Computed values

| crystal | space group | method | result |
|---|---|---|---|
| Rb₃Mg₄Ga₄NOF₂₄ | #8 | r²SCAN | density 3.48 g/cm³; energy above competing phases 32 meV/atom; cohesive energy 4.37 eV/atom |
| CrB-type ScSi | Cmcm | r²SCAN | volume 18.1 Å³ per atom |
| Y₂CoTi₂N₅ | #8 | r²SCAN | density 5.96 g/cm³; energy above competing phases 55 meV/atom; cohesive energy 6.17 eV/atom; states at Fermi level 0.09 per eV per atom |
| Zn2SeS | P-42c | AMSET (on r²SCAN's bands) | mobility of electrons in the cell 353.5 cm²/(V s); mobility of holes in the cell 35.2 cm²/(V s) |